r2SCAN gives SrSnGeO5 (space group C2/c) an electron DOS mass mde of 0.35 m_0, a Nc at 300 K of 5.2e+18 cm^-3, an energy separation to the next conduction band of 2.65 eV, a hole effective mass mp* of 3.4 m_0, a valence band DOS mass of 8.3 m_0 and an effective density of states for holes at T = 300 K of 6e+20 cm^-3.

r²SCAN+U predicts that TlVW2O8 (space group P-3m1, No. 164) has an electron DOS mass mde of 15 m_0, a Nc at 300 K of 1.4e+21 cm^-3, a separation between the lowest conduction band and the next one of the same spin of 1.01 eV, a hole effective mass mp* of 6.2 m_0, a valence band DOS mass of 11 m_0 and an effective density of states for holes at T = 300 K of 8.7e+20 cm^-3.

r²SCAN+rVV10 predicts that GaBrCl (space group C2/m, No. 12) has an electron DOS mass mde of 0.86 m_0, a Nc at 300 K of 2e+19 cm^-3, an energy separation to the next conduction band of 0.88 eV, a hole effective mass mp* of 1.3 m_0, a valence band DOS mass of 4.3 m_0 and an effective density of states for holes at T = 300 K of 2.2e+20 cm^-3.

r2SCAN gives pyrochlore-type In2Si2O7 an electron DOS mass mde of 0.31 m_0, a Nc at 300 K of 4.3e+18 cm^-3, an energy separation to the next conduction band of 2.86 eV, a hole effective mass mp* of 3.3 m_0, a valence band DOS mass of 11 m_0 and an effective density of states for holes at T = 300 K of 9.2e+20 cm^-3.